Calculated properties

- monoclinic YAl3N4 (Cm), Ag_{Y}, an ordered alloy: hybrid DFT (HSE06) full width at half maximum of the emission band at 300 K for hole capture at charge -2 0.51 eV